Compound, Symmetry, System, Theory, Lowest optical-branch frequency at the BZ center (negative for an imaginary mode) [cm^-1]
WNi3, Pm-3n, -, DFT (PBEsol), 97.48
MoPd8, I4/mmm, -, DFT (PBEsol), 118.9
Bi2AlS4Cl, "C2/m, #12", -, PET-OMAD-S (machine-learned potential), 45.00
coronene (C24H12), -, at 3 GPa, r2SCAN+D3(BJ), 55.57